Simulation summary

GeSiO4 (space group Pc) | SevenNet-0 (machine-learned potential) | volume: 16.1 Å³/atom